crystal	case	functional	remark	result
W (110), bare	reaction [C4H9S]* + HfCp(NMe2)3 → NMe2* + [C4H9S]Hf(C5H5)(NMe2)2 (HfCp(NMe2)3 = (cyclopentadienyl)tris(dimethylamido)hafnium) at a full inhibitor layer of butanethiol (bound by BuSH → C4H9S* + ½ H2; 6.1 per nm²), less one molecule per cell,, surface cell area 1.48 nm², p = 10 Pa	transition-state theory on r2SCAN+rVV10	not checked against measurements; from a constrained structure, not a true saddle; the final products' energy is unknown; the reference layer relaxed to a lower form; with estimated vibrations	log10 of net reaction events per site per second at 150 °C, disregarding competing reactions -88.4; log10 of net reaction events per site per second at 250 °C, disregarding competing reactions -72.9; log10 of net reaction events per site per second at 350 °C, disregarding competing reactions -62.3
amorphous MoO3 with 4.1 OH/nm² (model of the native oxide on Mo)	reaction O-[C3H9Si]* + MoCl5 → O-MoCl4* + [C3H9Si]Cl at a full inhibitor layer of (dimethylamino)trimethylsilane (bound by SiMe3(NMe2) + H* → SiC3H9* + C2H7N; 2.7 per nm²), less one molecule per cell,, surface cell area 1.46 nm², p = 10 Pa	transition-state theory on r2SCAN+rVV10	not checked against measurements; a product has no bond to the surface, and might desorb; a surface atom is drawn up, over an unknown barrier; its electronic state is in doubt; may be too low, as electrons probably enter the slab's coarsely sampled conduction band; one patch of a glass that a learned potential made; other bonds change too; with estimated vibrations	log10 of net reaction events per site per second at 250 °C, disregarding competing reactions -18.4; log10 of net reaction events per site per second at 400 °C, disregarding competing reactions -14.4; log10 of net reaction events per site per second at 550 °C, disregarding competing reactions -11.8
hydroxylated monoclinic HfO2(-111), with 2.3 terminal OH and 2.3 bridging OH per nm²	reaction O-H* + HfCp(NMe2)3 → O-Hf(C5H5)(NMe2)2* + HNMe2 (HfCp(NMe2)3 = (cyclopentadienyl)tris(dimethylamido)hafnium), 1.31 nm² cell, gas at 10 Pa	transition-state theory on HSE06-D3(BJ)//r2SCAN+rVV10	r2SCAN+rVV10 missed its lab check on sticking probabilities; a lower path may exist	log10 of net reaction events per site per second at 150 °C, disregarding competing reactions 4.1; log10 of net reaction events per site per second at 250 °C, disregarding competing reactions 4.1; log10 of net reaction events per site per second at 350 °C, disregarding competing reactions 4.0; log10 of net reaction events per site per second at 450 °C, disregarding competing reactions 4.0
a-SiO2 slab with 4.1 surface OH per nm²	reaction O-H* + Ru(acac)3 → O-Ru(acac)2* + Hacac (Ru(acac)3 = tris(acetylacetonato)ruthenium) at a full inhibitor layer of bis(dimethylamino)dimethylsilane (bound by SiMe2(NMe2)2 + H* → SiC4H12N* + C2H7N; 2.1 per nm²), less one molecule per cell,, surface cell area 1.45 nm², p = 10 Pa	transition-state theory on HSE06-D3(BJ)//r2SCAN+rVV10	not checked against measurements; one patch of a glass that a learned potential made; the reference layer relaxed to a lower form; the slab has a lower form; with estimated vibrations	log10 of net reaction events per site per second at 150 °C, disregarding competing reactions -5.7
hydroxylated rutile SnO2(110), with 4.7 terminal OH and 4.7 bridging OH per nm²	reaction O-H* + MoO2Cl2 → O-MoO2Cl* + HCl at a full inhibitor layer of (dimethylamino)trimethylsilane (bound by SiMe3(NMe2) + H* → SiC3H9* + C2H7N; 2.3 per nm²), less one molecule per cell,, surface cell area 1.29 nm², p = 10 Pa	transition-state theory on r2SCAN+rVV10	not checked against measurements; sensitive to the slab's thickness; with estimated vibrations	log10 of net reaction events per site per second at 250 °C, disregarding competing reactions 2.8; log10 of net reaction events per site per second at 400 °C, disregarding competing reactions 2.1; log10 of net reaction events per site per second at 550 °C, disregarding competing reactions 1.7
Ru (0001), bare	reaction MoO2Cl2 → MoO2Cl* + Cl* at a full inhibitor layer of butanal (bound by butanal → C4H7O* + ½ H2; 3.8 per nm²), surface cell area 1.57 nm², p = 10 Pa	transition-state theory on r2SCAN+rVV10	not checked against measurements; from a constrained structure, not a true saddle; no saddle was found; the product can fall back, so it assumes a further step that takes 1 s; with estimated vibrations	log10 of net reaction events per site per second at 250 °C, disregarding competing reactions -0.6; log10 of net reaction events per site per second at 400 °C, disregarding competing reactions -3.2; log10 of net reaction events per site per second at 550 °C, disregarding competing reactions -5.0
bare Cu(111)	reaction Ru(PhEt)(Et-chd) → Ru(PhEt)* + Et-chd* (Ru(PhEt)(Et-chd) = (1-ethyl-1,4-cyclohexadiene)(ethylbenzene)ruthenium) at a full inhibitor layer of acetic acid (bound by AcOH → C2H3O2* + ½ H2; 6.7 per nm²), less one molecule per cell,, 1.48 nm² cell, gas at 10 Pa	transition-state theory on optB88-vdW//r2SCAN+rVV10	not checked against measurements; a surface atom is drawn up, over an unknown barrier; from a constrained structure, not a true saddle; the final products' energy is unknown; the inhibitors move aside, over an unknown barrier; with estimated vibrations	log10 of net reaction events per site per second at 150 °C, disregarding competing reactions -22.9; log10 of net reaction events per site per second at 250 °C, disregarding competing reactions -18.5; log10 of net reaction events per site per second at 350 °C, disregarding competing reactions -15.4
clean TiN (100) facet	reaction [C2H6N]* + WCl5 → Cl* + [C2H6N]WCl4* at a full inhibitor layer of bis(dimethylamino)dimethylsilane (bound by SiMe2(NMe2)2 → SiC4H12N* + C2H6N*; 1.1 per nm²), surface cell area 1.78 nm², p = 10 Pa	transition-state theory on optB88-vdW//r2SCAN+rVV10	not checked against measurements; from a constrained structure, not a true saddle; in the adsorbed product the ligand only bridges to the surface; its electronic state is in doubt; no saddle was found; other bonds change too; with estimated vibrations	log10 of net reaction events per site per second at 250 °C, disregarding competing reactions 4.1; log10 of net reaction events per site per second at 400 °C, disregarding competing reactions 4.0; log10 of net reaction events per site per second at 550 °C, disregarding competing reactions 4.0
β-Si3N4(0001) with 6.0 OH and 6.0 NH per nm², carrying the product of O-H* + RuCpEt(CO)2 → O-Ru(C5H5)(CO)2* + C2H6	reaction Ru(C5H5)(CO)2* + H2 → RuH(CO)2* + CpH, surface cell area 1.50 nm², p = 10 Pa	transition-state theory on rev-vdW-DF2//r2SCAN+rVV10	not checked against measurements; a lower path may exist; the slab has a lower form; with estimated vibrations	log10 of net reaction events per site per second at 150 °C, disregarding competing reactions -18.9; log10 of net reaction events per site per second at 250 °C, disregarding competing reactions -14.6; log10 of net reaction events per site per second at 350 °C, disregarding competing reactions -11.7; log10 of net reaction events per site per second at 450 °C, disregarding competing reactions -9.6
bare Mo(110)	reaction Hf(MeCp)2Me2 → Hf(MeCp)2Me* + Me* (Hf(MeCp)2Me2 = dimethylbis(methylcyclopentadienyl)hafnium), 1.12 nm² cell, gas at 10 Pa	transition-state theory on r2SCAN+rVV10	this method missed its lab check on sticking probabilities; crowded by its periodic images; from a constrained structure, not a true saddle; other bonds change too; the adsorbed molecule has a nearly broken bond; the product can fall back, so it assumes a further step that takes 1 s; with estimated vibrations	log10 of net reaction events per site per second at 150 °C, disregarding competing reactions 1.7; log10 of net reaction events per site per second at 250 °C, disregarding competing reactions 3.4; log10 of net reaction events per site per second at 350 °C, disregarding competing reactions 3.1; log10 of net reaction events per site per second at 450 °C, disregarding competing reactions 2.7
OH-terminated hexagonal La2O3(0001) at a coverage of 10.0 OH nm⁻²	reaction O-H* + HfCl4 → O-HfCl3* + HCl, surface cell area 1.20 nm², p = 10 Pa	transition-state theory on rev-vdW-DF2//r2SCAN+rVV10	this method missed its lab check on sticking probabilities; a higher saddle may lie on the way; includes a rearrangement of the surface; other bonds change too; the saddle may be that of another motion; the slab has a lower form; the surface has many forms, and lower ones may exist	log10 of net reaction events per site per second at 150 °C, disregarding competing reactions -1.2; log10 of net reaction events per site per second at 250 °C, disregarding competing reactions 1.9; log10 of net reaction events per site per second at 350 °C, disregarding competing reactions 3.8
a-Al2O3 slab with 7.2 surface OH per nm²	reaction Ru(acac)2(CO)2 → Ru(acac)2(CO)* + CO (Ru(acac)2(CO)2 = bis(acetylacetonato)dicarbonylruthenium), surface cell area 2.22 nm², p = 10 Pa	transition-state theory on rev-vdW-DF2//r2SCAN+rVV10	this method missed its lab check on sticking probabilities; a higher saddle may lie on the way; an unconfirmed saddle; an upper limit; one patch of a glass that a learned potential made; the slab has a lower form; with estimated vibrations	log10 of net reaction events per site per second at 150 °C, disregarding competing reactions -14.4; log10 of net reaction events per site per second at 250 °C, disregarding competing reactions -12.3; log10 of net reaction events per site per second at 350 °C, disregarding competing reactions -10.8; log10 of net reaction events per site per second at 450 °C, disregarding competing reactions -9.7
a-TiO2 slab with 4.1 surface OH per nm²	reaction O-H* + TiCl4 → O-TiCl3* + HCl at a full inhibitor layer of (dimethylamino)trimethylsilane (bound by SiMe3(NMe2) + H* → SiC3H9* + C2H7N; 3.4 per nm²), less one molecule per cell,, surface cell area 1.46 nm², p = 10 Pa	transition-state theory on r2SCAN+rVV10	not checked against measurements; one patch of a glass that a learned potential made; with estimated vibrations	log10 of net reaction events per site per second at 150 °C, disregarding competing reactions 3.1; log10 of net reaction events per site per second at 250 °C, disregarding competing reactions 2.4; log10 of net reaction events per site per second at 350 °C, disregarding competing reactions 1.8
pristine cubic TaN(100), distorted	reaction Hf(NMe2)4 → Hf(NMe2)3* + NMe2* (Hf(NMe2)4 = tetrakis(dimethylamido)hafnium) at a full inhibitor layer of 3-hexyne (bound by hexyne → C6H9* + ½ H2; 3.2 per nm²), less one molecule per cell,, surface cell area 1.54 nm², p = 10 Pa	transition-state theory on optB88-vdW//r2SCAN+rVV10	not checked against measurements; from a constrained structure, not a true saddle; its electronic state is in doubt; the ideal slab's distortion is peculiar to this cell; the product can fall back, so it assumes a further step that takes 1 s; with estimated vibrations	log10 of net reaction events per site per second at 150 °C, disregarding competing reactions -19.9; log10 of net reaction events per site per second at 250 °C, disregarding competing reactions -20.3; log10 of net reaction events per site per second at 350 °C, disregarding competing reactions -20.6
Si0.5Ge0.5(100)(2×1) at 1 ML H coverage (one H on each dimer atom)	reaction Ge-H* + RuO4 → Ge-(RuO4·H)*, surface cell area 1.22 nm², p = 10 Pa	transition-state theory on optB88-vdW//r2SCAN+rVV10	r2SCAN+rVV10 missed its lab check on sticking probabilities; a lower, reacted state exists; one random arrangement of the alloy; with estimated vibrations	log10 of net reaction events per site per second at 150 °C, disregarding competing reactions 4.3; log10 of net reaction events per site per second at 250 °C, disregarding competing reactions 4.2; log10 of net reaction events per site per second at 350 °C, disregarding competing reactions 3.9; log10 of net reaction events per site per second at 450 °C, disregarding competing reactions 2.9
disordered RuO2 layer on Ru(0001), with 3.8 OH per nm² (a model of ruthenium's native oxide)	reaction RuCpEt(CO)2 → RuC7H5O2* + C2H5* (RuCpEt(CO)2 = dicarbonyl(cyclopentadienyl)(ethyl)ruthenium), 1.57 nm² cell, gas at 10 Pa	transition-state theory on rev-vdW-DF2//r2SCAN+rVV10	this method missed its lab check on sticking probabilities; its electronic state is in doubt; one patch of a glass that a learned potential made	log10 of net reaction events per site per second at 150 °C, disregarding competing reactions -6.0; log10 of net reaction events per site per second at 250 °C, disregarding competing reactions -4.9; log10 of net reaction events per site per second at 350 °C, disregarding competing reactions -4.1; log10 of net reaction events per site per second at 450 °C, disregarding competing reactions -4.8
bare Pt(111)	reaction Ru(tmm)(CO)3 → C7H5O3Ru* + H* (by C-H scission; Ru(tmm)(CO)3 = tricarbonyl(trimethylenemethane)ruthenium) at a full inhibitor layer of butylphosphonic acid (bound by BuPO3H2 → PC4H10O3* + ½ H2; 4.8 per nm²), 1.67 nm² cell, gas at 10 Pa	transition-state theory on rev-vdW-DF2//r2SCAN+rVV10	not checked against measurements; from a constrained structure, not a true saddle; the final products' energy is unknown; with estimated vibrations	log10 of net reaction events per site per second at 150 °C, disregarding competing reactions -68.1; log10 of net reaction events per site per second at 250 °C, disregarding competing reactions -55.4; log10 of net reaction events per site per second at 350 °C, disregarding competing reactions -46.8
Si(100)-(2×1):H with one H per dimer atom	reaction Si-H* + MoO2Cl2 → Si-(MoO2Cl2·H)*, surface cell area 1.18 nm², p = 10 Pa	transition-state theory on optB88-vdW//r2SCAN+rVV10	r2SCAN+rVV10 missed its lab check on sticking probabilities; a lower, reacted state exists; the product can fall back, so it assumes a further step that takes 1 s; with estimated vibrations	log10 of net reaction events per site per second at 150 °C, disregarding competing reactions -6.3; log10 of net reaction events per site per second at 250 °C, disregarding competing reactions -7.7; log10 of net reaction events per site per second at 350 °C, disregarding competing reactions -8.7; log10 of net reaction events per site per second at 450 °C, disregarding competing reactions -9.3
a-WO3 surface (4.1 OH nm⁻²) representing the native oxide of tungsten	reaction [C2H5O]* + MoCl5 → Cl* + [C2H5O]MoCl4 at a full inhibitor layer of ethanol (bound by EtOH + OH* → C2H5O* + H2O; 3.4 per nm²), surface cell area 1.46 nm², p = 10 Pa	transition-state theory on rev-vdW-DF2//r2SCAN+rVV10	not checked against measurements; a higher saddle may lie on the way; an unconfirmed saddle; one patch of a glass that a learned potential made; with estimated vibrations	log10 of net reaction events per site per second at 250 °C, disregarding competing reactions -10.5; log10 of net reaction events per site per second at 400 °C, disregarding competing reactions -8.2; log10 of net reaction events per site per second at 550 °C, disregarding competing reactions -6.7
Rh (111), bare	reaction Ru(EtCp)2 → Ru(EtCp)* + EtCp* (Ru(EtCp)2 = bis(ethylcyclopentadienyl)ruthenium) at a full inhibitor layer of aniline (bound by aniline → C6H6N* + ½ H2; 3.0 per nm²), surface cell area 0.99 nm², p = 10 Pa	transition-state theory on rev-vdW-DF2//r2SCAN+rVV10	not checked against measurements; a product has no bond to the surface, and might desorb; an unconfirmed saddle; crowded by its periodic images; its electronic state is in doubt; r2SCAN+rVV10's magnetism here may be an artefact; the inhibitors move aside, over an unknown barrier; the product can fall back, so it assumes a further step that takes 1 s; with estimated vibrations	log10 of net reaction events per site per second at 150 °C, disregarding competing reactions -36.9; log10 of net reaction events per site per second at 250 °C, disregarding competing reactions -30.3; log10 of net reaction events per site per second at 350 °C, disregarding competing reactions -27.3